Computed values

According to r2SCAN, an O atom (neighbours Ga at 1.86 Å (which has 4 O), Zn at 1.93 Å (4 O), In at 2.13 Å (3 O); 2.64 Å from the defect) at an O vacancy (charge 0; the missing O was bonded to 1 In and 2 Zn; nearest metals Zn at 1.6 Å, Zn at 1.7 Å, In at 1.8 Å, Zn at 2.8 Å and In at 3.0 Å) in amorphous multicomponent oxide with In, Ga and Zn cations in a mole ratio of 1:1:4 (remark: not checked against measurements; a learned potential made the glass; with the core hole its sign may differ) has an initial-state O 1s binding-energy shift (relative to its element's mean in the defect-free film) of -0.34 eV and an initial-state O 1s binding-energy shift (relative to the same atom without the defect) of -0.80 eV.